First-principles data

We ran rev-vdW-DF2 on Sr₂Zn₄AlInSi₂ (C2) (remark: doubtful: it includes the strain energy of another functional's geometry) and found that its E_f is -0.31 eV/atom.
We ran LAK on lanthanum bismuth silver sulfide (LaBi₄AgS₈) (R3m) (remark: doubtful: it includes the strain energy of another functional's geometry) and found that its E_f is -0.76 eV/atom.
We ran PET-MAD-S 1.6 (machine-learned potential) on calcium lanthanum lithium sulfide (CaLaLiS₃) (C2/m) and found that its E_f is -2.20 eV/atom.
When Ta₅TiCN₅ (P3m1) is calculated with HSE06, the E_f is -1.15 eV/atom.
When CaSnTe2 (P4/mmm) is calculated with LDA, the E_f is -0.98 eV/atom.
When intermetallic Ti₂NbAl₉ (Fmmm) is calculated with HSE06, the E_f is -0.46 eV/atom.
When strontium magnesium zinc germanide (SrMgZn₂Ge₂) (P3̄m1) is calculated with r2SCAN, the E_f is -0.38 eV/atom.
When WV3N4 (Pmm2) is calculated with mBEEF (remark: doubtful: it includes the strain energy of another functional's geometry), the E_f is -1.01 eV/atom.
We ran HSE06 on intermetallic Ta₂Nb₄Mo₃W₃ (I4/mmm) and found that its E_f is -0.11 eV/atom.
When aluminum rhodium silicide (AlRh₆Si₄) (P6̄m2) is calculated with PET-MAD-S 1.6 (machine-learned potential), the E_f is -0.76 eV/atom.
We ran MACE-MPA-0 (machine-learned potential) on Cs4RbCuO2S (P4/mmm) and found that its E_f is -1.04 eV/atom.
When intermetallic RhPt (Pm3̄m) is calculated with rVV10, the E_f is 0.19 eV/atom.